## InGa2P3 (Cm), +2.25% uniaxial strain along [100], other dimensions held
GFN1-xTB (tight binding) results
strain-induced change in total energy: 4.475 meV per atom
stress along the uniaxial loading direction (positive for tension): 2.667 GPa